When BaSrCoPdN (Imma, orthorhombic) is calculated with r2SCAN meta-GGA (remark: doubtful: the cell and its end members may not have kept one structure), the enthalpy of mixing ΔH_mix from the P4/mmm end members Sr₂CoPdN and Ba₂CoPdN is 16.06 meV/atom.

We ran r2SCAN+D3(BJ)-ATM on K₂NaRbAg₂Bi₂ (Pm, monoclinic) and found that its V/N is 34 A^3/atom.

We ran mBEEF on Sn3Si4C3 (R3m) (remark: doubtful: it includes the strain energy of another functional's geometry) and found that its formation energy is 0.6 eV atom⁻¹.

We ran mBEEF on the Ta-Nb-In compound TaNb₅In₂ (I4/mmm, tetragonal) and found that its calculated VBM–CBM gap is 0.0 eV.

We ran r2SCAN meta-GGA on RuCu3 (Pm-3m) and found that its orientationally averaged unscreened plasma frequency is 4.597 eV and its ρ0λ averaged over transport directions is 9.279 10⁻¹⁶ Ω m².

When the rubidium lithium zinc fluoride RbLiZnF₆ (P312, trigonal) (+1.5% [0001] uniaxial strain, lateral dimensions fixed) is calculated with GGA-PBEsol, the strain energy Es is 0.450 meV/atom and the σ (uniaxial, tension positive) is 0.560 GPa.

We ran rMS-RPBEl on TiRh3 (Pm-3m) (-1.5% uniaxial strain along [001]) and found that its average DOS within approximately ±0.2 eV of the Fermi level is 0.845 states/eV per atom, its Fermi-surface average of vF is 4.206 10⁵ m/s, its strain energy Es is 2.607 meV/atom and its σ (uniaxial, tension positive) is -3.716 GPa.

When the cobalt cadmium germanide Co₂CdGe₂ (P-3m1, trigonal) is calculated with GGA-PBEsol, the average DOS within approximately ±0.2 eV of the Fermi level is 0.814 states/eV per atom, the isotropic shear modulus μ (Hill approximation) is 37.93 GPa, the E_VRH is 103.8 GPa, the elastic stiffness constant C11 is 159.6 GPa, the elastic stiffness constant C12 is 85.82 GPa and the elastic stiffness constant C13 is 109.0 GPa.

We ran r2SCAN+D3(BJ) on the zirconium gold fluoride ZrAuF₆ (P-1, triclinic) and found that its V/N is 15 A^3/atom.

We ran r2SCAN meta-GGA on HfCoGe₂Si₂ (R3m, rhombohedral) and found that its phonon-limited in-plane resistivity ρab at 300 K is 21.86 μΩ cm, its c-axis resistivity due to electron-phonon scattering at 300 K is 15.02 μΩ cm, its λ is 0.282 and its mean free path of electrons at 300 K is 10.52 nm.

We ran GFN1-xTB (tight binding) on Ge3Si7 (R3m) and found that its average electron effective mass is 0.35 mₑ.

When Pb4Be2S3Se3 (C2/m) is calculated with LAK (remark: doubtful: it includes the strain energy of another functional's geometry), the formation energy is -0.7 eV atom⁻¹.

When Ge2Sn (P4/nmm) (on the lattice of Ni2Sn) is calculated with GGA-PBEsol, the c-axis resistivity–mean free path product is 6.419 10⁻¹⁶ Ω m².

When NbBS (R-3m, rhombohedral) (lattice fixed to that of NbBSe) is calculated with DFT-LDA, the average DOS within approximately ±0.2 eV of the Fermi level is 0.195 states/eV per atom.

When the calcium aluminum selenide CaAl₂Se₄ (I-42m, tetragonal) is calculated with r2SCAN meta-GGA, the V/N is 29 A^3/atom.

When the Ta-Ag-Co compound TaAgCo₄ (F-43m, cubic) is calculated with HSE06 hybrid DFT (remark: doubtful), the V/N is 14 A^3/atom.

We ran HSE06 hybrid DFT on paramontroseite VO2 (Pnma) (+3.6% shear strain between [001] and [100]) (remark: doubtful) and found that its calculated VBM–CBM gap is 1.2 eV. Measurements on unstrained VO2 (monoclinic) find a band gap of 0.7 eV (semiconducting phase below 68 C).

We ran GGA-PBEsol on the cadmium zinc mercury telluride Cd₂ZnHgTe₄ (Pm, monoclinic) and found that its formation energy is -0.3 eV atom⁻¹.

When BeSiSb₂ (I-42d, tetragonal) is calculated with HSE06 hybrid DFT, the direction-averaged hole mass mh (harmonic mean) is 0.179 mₑ.

When Fe2SiGe (P4/mmm) is calculated with WC, the average DOS within approximately ±0.4 eV of the Fermi level is 0.577 states/eV per atom.

When Rb₂Li₂SeTe (P4mm, tetragonal) (lattice fixed to that of K₂Li₂SeTe) is calculated with PBEsol+D3(BJ), the calculated VBM–CBM gap is 2.7 eV.

When VSn₂Se₄Te₂ (C2/m, monoclinic) is calculated with DFT-LDA (remark: not the ground state), the average DOS within approximately ±0.2 eV of the Fermi level is 0.706 states/eV per atom, the spin polarization near EF is 3.12 % and the largest single-site spin moment (m_max) is 0.551 μB.

We ran GGA-PBEsol on L11 PtCu ((11-20) plane strained biaxially by +4.5%, remaining dimensions unchanged) and found that its wavenumber of the lowest-lying optical phonon at the Brillouin zone centre (negative if imaginary) is 86.65 cm^-1.

We ran rVV10 on the zirconium gold chloride ZrAuCl₆ (P-1, triclinic) ((010)-plane biaxial strain: -3%) and found that its average DOS within approximately ±0.2 eV of the Fermi level is 0.587 states/eV per atom, its strain energy Es is 10.49 meV/atom and its avg. in-plane stress (+ = tension) is -2.283 GPa.

We ran r2SCAN meta-GGA on the Ag-Bi compound Ag₃Bi (Pmmn, orthorhombic) and found that its wavenumber of the lowest-lying optical phonon at the Brillouin zone centre (negative if imaginary) is 40.04 cm^-1.

We ran GGA-PBEsol on the tantalum niobium titanium nitride TaNb₃TiN₅ (P3m1, trigonal) and found that its elastic stiffness constant C33 is 811.1 GPa, its elastic stiffness constant C44 is 196.4 GPa, its polycrystalline Poisson's ratio ν (Hill average) is 0.234, its longitudinal acoustic velocity (polycrystalline average) is 8.155 km s⁻¹, its transverse acoustic velocity vT in polycrystalline form is 4.808 km s⁻¹ and its elastic Debye temperature θD is 726.0 K.

When δ′-dititanium nitride ((100)-plane biaxial strain: -3%) is calculated with AM05, the average DOS within approximately ±0.2 eV of the Fermi level is 0.453 states/eV per atom, the strain energy Es is 29.41 meV/atom and the avg. in-plane stress (+ = tension) is -12.91 GPa.

We ran r2SCAN meta-GGA on the Li-In-Ga compound Li₄In₃Ga (P4/mmm, tetragonal) and found that its V/N is 18 A^3/atom.

We ran SevenNet-l3i5 (machine-learned potential) on Zr2Ni2Sn (Cmmm) (+0.75% biaxial strain in the (010) plane) and found that its strain energy Es is 0.864 meV/atom and its avg. in-plane stress (+ = tension) is 1.047 GPa.

When the Pd-Mg-In compound Pd₄Mg₃In₅ (P-43m, cubic) is calculated with GGA-PBEsol (remark: without LO-TO splitting), the top zone-centre optical mode is 227 cm^-1.

When Ca₂CN₂Cl₂ (C2/m, monoclinic) is calculated with r2SCAN meta-GGA, the wavenumber of the lowest-lying optical phonon at the Brillouin zone centre (negative if imaginary) is 122.9 cm^-1, the average lattice thermal conductivity at 300 K is 4.463 W/(m K) and the average lattice thermal conductivity of the isotopically pure crystal at 300 K is 4.540 W/(m K).

We ran HSE06 hybrid DFT on the Cu-Al compound CuAl (P4₂/mmc, tetragonal) and found that its calculated VBM–CBM gap is 0.0 eV. As measured, CuAl (C2/m) has a band gap of 0 eV (metallic, no gap).